Task: estimate the r2SCAN result for SnZn [Pm3̄m, cubic].
Answer: ρ 7.163 g/cm^3, mean distance to the closest neighbouring atom 3.026 Å, unit-cell parameter a 3.495 Å and mean distance between the zinc site and the 8 closest atoms 3.026 Å